Calculated properties

Formula	System	Functional	Remark	Result
gaseous WF5(NCO)	name: pentafluoro(isocyanato)tungsten	binary-encounter-Bethe (BEB) theory on G0W0 levels//ωB97X-D3(BJ)	not checked against measurements	peak total electron-impact ionization cross section 14.0 Å²; electron energy at the peak of the ionization cross section 110 eV
gaseous GaMe2Cl	name: chlorodimethylgallium	binary-encounter-Bethe (BEB) theory on G0W0 levels//ωB97X-D3(BJ)	this method missed its lab check	peak total electron-impact ionization cross section 12.9 Å²
gaseous GaMe2(SiH3)	name: dimethyl(silyl)gallium	binary-encounter-Bethe (BEB) theory on Hartree-Fock orbitals with an ωB97M-V threshold	this method missed its lab check	peak total electron-impact ionization cross section 13.6 Å²
gaseous Ru(acac)2(cod)	name: bis(acetylacetonato)(1,5-cyclooctadiene)ruthenium	binary-encounter-Bethe (BEB) theory on Hartree-Fock orbitals with an ωB97M-V threshold	not checked against measurements	peak total electron-impact ionization cross section 52.6 Å²; electron energy at the peak of the ionization cross section 80 eV
gaseous Te(NHMe)(NEtMe)	name: (ethylmethylamido)(methylamido)tellurium	binary-encounter-Bethe (BEB) theory on G0W0 levels//ωB97X-D3(BJ)	this method missed its lab check	peak total electron-impact ionization cross section 22.9 Å²
gaseous InClI	name: chloroiodoindium	binary-encounter-Bethe (BEB) theory on Hartree-Fock orbitals with an ωB97M-V threshold	this method missed its lab check	peak total electron-impact ionization cross section 12.2 Å²
gaseous GeClBr3	name: tribromochlorogermane	binary-encounter-Bethe (BEB) theory on Hartree-Fock orbitals with an ωB97M-V threshold	this method missed its lab check	peak total electron-impact ionization cross section 16.8 Å²
gaseous Te(vinyl)	name: vinyltellurium	binary-encounter-Bethe (BEB) theory on Hartree-Fock orbitals with an ωB97M-V threshold	this method missed its lab check	peak total electron-impact ionization cross section 10.1 Å²
gaseous SiH2(CO)	name: carbonyldihydridosilicon	binary-encounter-Bethe (BEB) theory on Hartree-Fock orbitals with an ωB97M-V threshold	this method missed its lab check	peak total electron-impact ionization cross section 6.87 Å²
gaseous SnCl4(SMe2)	name: tetrachloro(dimethyl sulfide)tin	binary-encounter-Bethe (BEB) theory on G0W0 levels//ωB97X-D3(BJ)	this method missed its lab check	peak total electron-impact ionization cross section 27.2 Å²
gaseous W(CO)2(N2)	name: dicarbonyl(dinitrogen)tungsten	binary-encounter-Bethe (BEB) theory on G0W0 levels//ωB97X-D3(BJ)	not checked against measurements	peak total electron-impact ionization cross section 17.0 Å²; electron energy at the peak of the ionization cross section 76 eV
gaseous ZnEt2(thf)	name: diethyl(tetrahydrofuran)zinc	binary-encounter-Bethe (BEB) theory on Hartree-Fock orbitals with an ωB97M-V threshold	this method missed its lab check	peak total electron-impact ionization cross section 25.4 Å²
gaseous allyl	name: allyl radical	binary-encounter-Bethe (BEB) theory on G0W0 levels//ωB97X-D3(BJ)	this method missed its lab check	peak total electron-impact ionization cross section 8.09 Å²
gaseous SiMeF2	name: difluoro(methyl)silicon	binary-encounter-Bethe (BEB) theory on Hartree-Fock orbitals with an ωB97M-V threshold	this method missed its lab check	peak total electron-impact ionization cross section 7.13 Å²
gaseous InOBr	name: bromooxoindium	binary-encounter-Bethe (BEB) theory on Hartree-Fock orbitals with an ωB97M-V threshold	this method missed its lab check	peak total electron-impact ionization cross section 9.59 Å²
gaseous GeFI	name: fluoroiodogermylene	binary-encounter-Bethe (BEB) theory on Hartree-Fock orbitals with an ωB97M-V threshold	this method missed its lab check	peak total electron-impact ionization cross section 9.22 Å²